We ran HSE06 on r2SCAN geometries on an In atom (bonded to 5 O; 2.97 Å from the defect) at interstitial H (charge -1; as a hydroxyl; nearest metals Ga at 2.4 Å, Ga at 2.7 Å, In at 2.8 Å, In at 3.0 Å and Ga at 3.1 Å) in amorphous indium gallium zinc oxide with an atomic ratio of In:Ga:Zn = 1:4:1 (remark: such values missed their lab check, which had only other elements; a learned potential made the glass; metals trap two of the electrons, and in HSE06 such forms are almost never as stable as charge +1; the sign means little, as η is near 1) and found that its quadrupole coupling constant C_Q of ¹¹⁵In is 145 MHz.
We ran r2SCAN meta-GGA on an In atom (bonded to 5 O at 2.10 to 2.18 Å) in amorphous In-Zn oxide (In:Zn = 1:2) (defect-free, quenched sample 4) (remark: such values missed their lab check, which had only other elements; a learned potential made the glass) and found that its quadrupole coupling constant C_Q of ¹¹⁵In is 232 MHz and its quadrupolar asymmetry parameter η$_{Q}$ is 0.38.
When an In atom (bonded to 6 O; to 5 O without the defect; 2.74 Å from the defect) at interstitial H (charge -1; as a hydroxyl; nearest metals In at 2.7 Å, In at 2.7 Å, In at 2.9 Å, In at 3.3 Å and In at 3.3 Å) in amorphous In-Zn oxide (In:Zn = 5:1) is calculated with LAK on r2SCAN geometries (remark: such values missed their lab check, which had only other elements; a learned potential made the glass; metals trap two of the electrons, and in HSE06 such forms are almost never as stable as charge +1; includes a lasting rearrangement of the glass), the quadrupole coupling constant C_Q of ¹¹⁵In is -270 MHz.
We ran HSE06 on r2SCAN geometries on an In atom (neighbours O at 2.02, 2.08, 2.23 and 2.24 Å; H at 1.79 Å; nearest metal Ga at 2.89 Å; 1.79 Å from the defect) at an O vacancy holding two H (charge +2; as one H on metal and a hydroxyl; the missing O was bonded to 3 In and 1 Ga; nearest metals In at 2.0 Å, In at 2.2 Å, Ga at 2.4 Å, In at 2.8 Å and In at 3.8 Å) in amorphous indium-gallium oxide (1:1 In:Ga) (remark: such values missed their lab check, which had only other elements; a learned potential made the glass) and found that its quadrupole coupling constant C_Q of ¹¹⁵In is 237 MHz and its quadrupolar asymmetry parameter η$_{Q}$ is 0.58.
We ran r2SCAN meta-GGA on an In atom (bonded to 5 O; to 6 O without the defect; 2.36 Å from the defect) at an O vacancy holding one H (charge +1; as H on metal; the missing O was bonded to 2 In and 2 Zn; nearest metals Zn at 1.9 Å, Zn at 2.0 Å, In at 2.2 Å, In at 2.4 Å and Ga at 3.3 Å) in amorphous indium gallium zinc oxide with an atomic ratio of In:Ga:Zn = 5:1:3 (remark: such values missed their lab check, which had only other elements; a learned potential made the glass; the sign means little, as η is near 1) and found that its quadrupole coupling constant C_Q of ¹¹⁵In is 189 MHz and its quadrupolar asymmetry parameter η$_{Q}$ is 0.98.
We ran HSE06 on r2SCAN geometries on an In atom (bonded to 5 O; to 6 O without the defect; 2.59 Å from the defect) at an O vacancy (charge 0; the missing O was bonded to 2 In and 1 Ga; nearest metals Ga at 1.6 Å, In at 2.0 Å, In at 2.6 Å, In at 3.1 Å and In at 3.4 Å) in amorphous indium-gallium oxide (2:1 In:Ga) (remark: such values missed their lab check, which had only other elements; a learned potential made the glass; the sign means little, as η is near 1) and found that its quadrupole coupling constant C_Q of ¹¹⁵In is -185 MHz.
We ran HSE06 on r2SCAN geometries on an In atom (bonded to 5 O; 3.20 Å from the defect) at interstitial H (charge -1; as a hydroxyl; nearest metals Zn at 2.3 Å, Zn at 2.4 Å, Zn at 2.5 Å, In at 2.5 Å and Zn at 2.8 Å) in amorphous indium gallium zinc oxide with an atomic ratio of In:Ga:Zn = 5:1:6 (remark: such values missed their lab check, which had only other elements; a learned potential made the glass; it may ionize in a larger cell; metals trap two of the electrons, and in HSE06 such forms are almost never as stable as charge +1) and found that its quadrupole coupling constant C_Q of ¹¹⁵In is 216 MHz.
We ran HSE06 on r2SCAN geometries on an In atom (bonded to 6 O; 3.32 Å from the defect) at an O vacancy (charge +2; the missing O was bonded to 1 In and 2 Ga; nearest metals Ga at 1.8 Å, In at 2.1 Å, Ga at 2.6 Å, Ga at 3.2 Å and In at 3.3 Å) in amorphous In-Ga oxide (In:Ga = 1:2) (remark: such values missed their lab check, which had only other elements; a learned potential made the glass; includes a lasting rearrangement of the glass) and found that its quadrupole coupling constant C_Q of ¹¹⁵In is 214 MHz.
When an In atom (bonded to 6 O; 3.68 Å from the defect) at an O vacancy with one H 2.8 Å away (charge -1; as H on metal; the missing O was bonded to 3 In; the metals nearest to the vacant site are In at 1.9 Å, In at 2.0 Å, In at 2.5 Å, In at 3.1 Å and In at 3.2 Å) in amorphous indium gallium zinc oxide with an atomic ratio of In:Ga:Zn = 4:2:3 is calculated with LAK on r2SCAN geometries (remark: such values missed their lab check, which had only other elements; a learned potential made the glass; metals trap two of the electrons, and in HSE06 such forms are almost never as stable as charge +1), the quadrupole coupling constant C_Q of ¹¹⁵In is 262 MHz.
When an In atom (bonded to 4 O; 3.04 Å from the defect) at interstitial H (charge +1; as a hydroxyl; nearest metals In at 2.4 Å, In at 2.6 Å, Ga at 2.8 Å, In at 2.8 Å and In at 3.0 Å) in amorphous indium-gallium oxide (3:1 In:Ga) is calculated with r2SCAN meta-GGA (remark: such values missed their lab check, which had only other elements; a learned potential made the glass; includes a lasting rearrangement of the glass), the quadrupole coupling constant C_Q of ¹¹⁵In is 199 MHz and the quadrupolar asymmetry parameter η$_{Q}$ is 0.76.
We ran LAK on r2SCAN geometries on an In atom (bonded to 6 O; 3.77 Å from the defect) at an O vacancy (charge 0; the missing O was bonded to 3 In and 1 Zn; nearest metals In at 1.9 Å, Zn at 2.3 Å, In at 2.4 Å, In at 2.5 Å and Zn at 2.8 Å) in amorphous In-Ga-Zn oxide (In:Ga:Zn = 2:1:3) (remark: such values missed their lab check, which had only other elements; a learned potential made the glass; it may ionize in a larger cell) and found that its quadrupole coupling constant C_Q of ¹¹⁵In is -207 MHz.
We ran HSE06 on r2SCAN geometries on an In atom (bonded to 6 O at 2.07 to 2.52 Å) in amorphous In-Ga-Zn oxide (In:Ga:Zn = 1:1:2) (defect-free, quenched sample 8) (remark: such values missed their lab check, which had only other elements; a learned potential made the glass) and found that its quadrupole coupling constant C_Q of ¹¹⁵In is 358 MHz.
When an In atom (bonded to 6 O; 2.53 Å from the defect) at an O vacancy (charge +2; the missing O was bonded to 4 In; nearest metals In at 2.4 Å, In at 2.4 Å, In at 2.4 Å, In at 2.5 Å and In at 3.1 Å) in amorphous In$_{2}$O$_{3}$ (a-In$_{2}$O$_{3}$) is calculated with r2SCAN meta-GGA (remark: such values missed their lab check, which had only other elements; a learned potential made the glass), the quadrupole coupling constant C_Q of ¹¹⁵In is 185 MHz and the quadrupolar asymmetry parameter η$_{Q}$ is 0.25.
We ran HSE06 on r2SCAN geometries on an In atom (bonded to 6 O; 4.00 Å from the defect) at interstitial H (charge +1; as a hydroxyl; nearest metals Ga at 2.3 Å, Ga at 2.5 Å, In at 2.8 Å, Ga at 2.8 Å and In at 3.3 Å) in amorphous indium-gallium oxide (1:5 In:Ga) (remark: such values missed their lab check, which had only other elements; a learned potential made the glass; includes a lasting rearrangement of the glass) and found that its quadrupole coupling constant C_Q of ¹¹⁵In is 223 MHz.
When an In atom (bonded to 6 O at 2.10 to 2.26 Å) in amorphous indium gallium zinc oxide with an atomic ratio of In:Ga:Zn = 3:1:1 (melt-quench model no. 7, without defects) is calculated with HSE06 on r2SCAN geometries (remark: such values missed their lab check, which had only other elements; a learned potential made the glass), the quadrupole coupling constant C_Q of ¹¹⁵In is 157 MHz.
We ran HSE06 on r2SCAN geometries on an In atom (bonded to 6 O at 2.06 to 2.61 Å) in amorphous indium gallium zinc oxide with an atomic ratio of In:Ga:Zn = 10:1:1 (melt-quench model no. 5, without defects) (remark: such values missed their lab check, which had only other elements; a learned potential made the glass) and found that its quadrupole coupling constant C_Q of ¹¹⁵In is 263 MHz.
When an In atom (bonded to 6 O; 3.84 Å from the defect) at an O vacancy with one H 2.2 Å away (charge -1; as H on metal; the missing O was bonded to 2 In and 1 Zn; the metals nearest to the vacant site are Zn at 1.7 Å, In at 1.7 Å, In at 1.9 Å, Zn at 3.1 Å and Zn at 3.5 Å) in amorphous In-Zn oxide (In:Zn = 1:1) is calculated with LAK on r2SCAN geometries (remark: such values missed their lab check, which had only other elements; a learned potential made the glass; it may ionize in a larger cell; metals trap two of the electrons, and in HSE06 such forms are almost never as stable as charge +1), the quadrupole coupling constant C_Q of ¹¹⁵In is -188 MHz.
When an In atom (bonded to 5 O at 2.10 to 2.20 Å) in amorphous In-Zn oxide (In:Zn = 1:3) (defect-free, quenched sample 6) is calculated with HSE06 on r2SCAN geometries (remark: such values missed their lab check, which had only other elements; a learned potential made the glass), the quadrupole coupling constant C_Q of ¹¹⁵In is -125 MHz.
When an In atom (bonded to 5 O at 2.06 to 2.17 Å) in amorphous indium-zinc oxide (2:1 In:Zn) (melt-quench model no. 4, without defects) is calculated with r2SCAN meta-GGA (remark: such values missed their lab check, which had only other elements; a learned potential made the glass), the quadrupole coupling constant C_Q of ¹¹⁵In is -144 MHz and the quadrupolar asymmetry parameter η$_{Q}$ is 0.22.
When an In atom (bonded to 5 O at 2.08 to 2.43 Å) in amorphous In-Ga-Zn oxide (In:Ga:Zn = 3:2:1) (defect-free, quenched sample 4) is calculated with r2SCAN meta-GGA (remark: such values missed their lab check, which had only other elements; a learned potential made the glass), the quadrupole coupling constant C_Q of ¹¹⁵In is -262 MHz and the quadrupolar asymmetry parameter η$_{Q}$ is 0.52.
When an In atom (bonded to 4 O at 2.06 to 2.14 Å) in amorphous indium gallium zinc oxide with an atomic ratio of In:Ga:Zn = 2:3:1 (melt-quench model no. 7, without defects) is calculated with r2SCAN meta-GGA (remark: such values missed their lab check, which had only other elements; a learned potential made the glass), the quadrupole coupling constant C_Q of ¹¹⁵In is -170 MHz and the quadrupolar asymmetry parameter η$_{Q}$ is 0.72.
When an In atom (bonded to 4 O at 2.01 to 2.10 Å) in amorphous indium gallium zinc oxide with an atomic ratio of In:Ga:Zn = 4:1:1 (melt-quench model no. 7, without defects) is calculated with r2SCAN meta-GGA (remark: such values missed their lab check, which had only other elements; a learned potential made the glass), the quadrupole coupling constant C_Q of ¹¹⁵In is 210 MHz and the quadrupolar asymmetry parameter η$_{Q}$ is 0.89.
When an In atom (bonded to 6 O; to 5 O without the defect; 3.45 Å from the defect) at interstitial H (charge +1; as a hydroxyl; nearest metals Zn at 2.6 Å, In at 2.7 Å, In at 3.0 Å, In at 3.0 Å and In at 3.0 Å) in amorphous In-Ga-Zn oxide (In:Ga:Zn = 2:1:1) is calculated with LAK on r2SCAN geometries (remark: such values missed their lab check, which had only other elements; a learned potential made the glass; includes a lasting rearrangement of the glass), the quadrupole coupling constant C_Q of ¹¹⁵In is 191 MHz.
When an In atom (bonded to 6 O at 2.18 to 2.39 Å) in amorphous In-Ga-Zn oxide (In:Ga:Zn = 1:2:1) (defect-free, quenched sample 8) is calculated with r2SCAN meta-GGA (remark: such values missed their lab check, which had only other elements; a learned potential made the glass; the sign means little, as η is near 1), the quadrupole coupling constant C_Q of ¹¹⁵In is -139 MHz and the quadrupolar asymmetry parameter η$_{Q}$ is 0.91.